r²SCAN run on the (21-32) twin boundary in hcp Ti finished: shortest Ti-Ti distance = 2.55 Å